DFT results

Crystal  Space group  Functional  Remark  Hole effective mass (harmonic mean over directions) [m0]
rhombohedral Ba₂AuP  R3m, #160  DFT (PBEsol)  doubtful  1.912